Calculated properties

Q: What does r²SCAN+D3(BJ)-ATM give for tetragonal Ca8AgPd3 [P422, No. 89]?
A: The density of states within about 0.4 eV of the Fermi level is 0.590 states/eV per atom.

Task: estimate the mBEEF result for monoclinic Sc3SiTe2 [C2/m, No. 12].
Answer: density of states within about 0.4 eV of the Fermi level 0.410 states/eV per atom

Task: estimate the DFT (PBEsol) result for CrRu2Sn [R-3m].
Answer: density of states within about 0.4 eV of the Fermi level 0.517 states/eV per atom and largest spin moment on one atom 2.329 μB

Q: What does DFT (PBEsol) give for cubic Co4HfGa3 [Im-3m, No. 229]?
A: The density of states within about 0.4 eV of the Fermi level is 0.659 states/eV per atom, the spin polarisation near the Fermi level is 7.71 %, the shear modulus (Hill average) is 63.53 GPa, the Young's modulus (Hill average) is 171.2 GPa, the highest zone-centre vibration of the computed cell is 267.3 cm⁻¹ and the largest spin moment on one atom is 0.245 μB.

Task: estimate the TASK result for tetragonal SnMoO4 [I41md, No. 109] (remark: not the ground state).
Answer: density of states within about 0.4 eV of the Fermi level 0.162 states/eV per atom, spin polarisation near the Fermi level 100 % and largest spin moment on one atom 1.910 μB

Q: What does TM give for rhombohedral Pd3Se2 [R32, No. 155]?
A: The density of states within about 0.4 eV of the Fermi level is 0.382 states/eV per atom.

Q: What does DFT (r2SCAN) give for orthorhombic LaAgPt2Zn2 [Cccm, No. 66] (keeping the LaAgPt2Al2 lattice)?
A: The density of states within about 0.4 eV of the Fermi level is 0.468 states/eV per atom.

Task: estimate the DFT (LDA) result for orthorhombic ZrMoS4 [Pmmn, No. 59].
Answer: density of states within about 0.4 eV of the Fermi level 0.596 states/eV per atom

Q: What does DFT (PBEsol) give for orthorhombic Li2LaPd2 [Fmmm, No. 69]?
A: The density of states within about 0.4 eV of the Fermi level is 0.396 states/eV per atom and the highest zone-centre vibration of the computed cell is 402.0 cm⁻¹.

Q: What does optPBE-vdW give for W3Mo6MnCr2 [Imm2]?
A: The density of states within about 0.4 eV of the Fermi level is 0.802 states/eV per atom and the energy of mixing from WMo2Cr and WMo2Mn in the F-43m structure is -4.461 meV/atom.

Q: What does HISS give for tetragonal Ba4Sc4AsP3 [I4mm, No. 107]?
A: The density of states within about 0.4 eV of the Fermi level is 0.468 states/eV per atom and the energy of mixing from BaScAs and BaScP in the P4/nmm structure is 1.622 meV/atom.

Task: estimate the HSE06+D3(BJ) result for trigonal TaRe3S4Se4 [P3m1, No. 156].
Answer: density of states within about 0.4 eV of the Fermi level 0.402 states/eV per atom, spin polarisation near the Fermi level 46.96 % and largest spin moment on one atom 0.763 μB

Q: What does optB88-vdW give for orthorhombic Pt2Pd [Fmmm, No. 69]?
A: The density of states within about 0.4 eV of the Fermi level is 1.541 states/eV per atom.

Task: estimate the hybrid DFT (HSE06) result for HfV2Rh9 [P-3m1].
Answer: density of states within about 0.4 eV of the Fermi level 0.428 states/eV per atom and highest zone-centre vibration of the computed cell 277.4 cm⁻¹

Q: What does rVV10 give for monoclinic Sn2PbGeSe8 [P2/m, No. 10]?
A: The density of states within about 0.4 eV of the Fermi level is 0.553 states/eV per atom.

Task: estimate the HSE12s result for tetragonal HfGeSe4 [I41/a, No. 88] ([100] axis strained uniaxially by +2.4%).
Answer: density of states within about 0.4 eV of the Fermi level 0.128 states/eV per atom, energy relative to the unstrained cell 4.930 meV/atom and uniaxial stress, positive in tension 2.938 GPa